First-principles data

According to r²SCAN, a (101)-oriented surface of Ni₂TmB₂C (I4/mmm) (top layer Tm, then Ni) has a WF of 2.87 eV.